| Formula | System | Functional | Remark | Result |
|---|---|---|---|---|
| (111) surface of silicon with every outermost atom terminated by a single hydrogen atom | etch step (*Si)SiHCl2 + HCl(g) → *SiH + SiHCl3(g) (HCl breaking the last Si-Si back bond), 1.15 nm² slab model | r2SCAN+rVV10 | - | Si-Cl distance at the transition state (a bond that the reaction forms) 2.66 Å; Si-H distance at the transition state (a bond that the reaction forms) 1.78 Å; scissile Cl–H bond length in the transition structure 1.75 Å; TS bond distance of the Si–Si bond cleaved in the reaction 2.60 Å; lower bound for the imaginary wavenumber at the transition state 702 cm-1 |
| hydroxylated α-cristobalite SiO2(101) surface with a single-silanol density of 4.9 OH/nm² | etch step (*NH)2(*O)SiF + HCl(g) → (*NH)(*O)SiClF···*NH2 (HCl adding across the Si-N back bond; NH in place of two of the site's O neighbours), A = 1.63 nm² per surface cell | r2SCAN+rVV10 | the saddle covers only part of the step | interatomic Si-Cl distance in the activated complex (bond made by the reaction) 2.80 Å; interatomic N-H distance in the activated complex (bond made by the reaction) 1.02 Å; r(Cl-H) at the TS, bond broken 2.41 Å; lower bound on the imaginary-mode wavenumber of the transition state 116 cm-1 |